First-principles data

Calculations on Sc6WO12 (scandium tungsten oxide) (R-3) with r2SCAN meta-GGA yield a linear pressure coefficient of E_g of 2.9 meV/GPa, a computed V(dE_g/dV) of -0.53 eV and a B of 181 GPa.
Calculations on LiTaO3 (lithium tantalum oxide) (P-1) with r2SCAN meta-GGA yield a hole effective mass m_h* at 12° from [010] of 0.99 m_e, a m* of holes at 23° from the a-axis of 2.3 m_e and an out-of-plane hole effective mass (⊥ ab) of 12 m_e.
Calculations on La4As2S9 (Pbcn) with r²SCAN+rVV10 shifted to the HSE06 gap yield an index of refraction for a-polarized light (589 nm) of 2.70, a refractive index for 589 nm light polarised parallel to the b-axis of 2.76 and a c-axis refractive index at 589 nm of 2.70.
With r²SCAN+rVV10, we obtain for KRh2Se4 (P2/m) a formation enthalpy of -0.66 eV per atom.